Computed values

## Ga2GeS (I-42d), temperature: 900, bands: hse06, carriers: electrons, doping: 19
r²SCAN's bands fitted to HSE06's (with spin-orbit coupling) results
bandgap of the input band structure (HSE06 with SOC): 1.54 eV

## CaIn10O16 (R3m)
r2SCAN results
largest eigenvalue of κ<sub>lat</sub> (r2SCAN, phonon BTE, T = 300 K): 5.88 W/(m K)